Simulation summary

Crystal, Space group, Functional, Lattice vibrational free energy at 50 K [meV/atom], Lattice vibrational free energy at 100 K [meV/atom], Lattice vibrational free energy at 200 K [meV/atom], Lattice vibrational free energy at 298 K [meV/atom], Lattice vibrational free energy at 600 K [meV/atom], Lattice vibrational free energy at 1000 K [meV/atom]
ordered In0.125Ga0.875As, #216, r2SCAN, 32, 28, 10, -20, -152, -388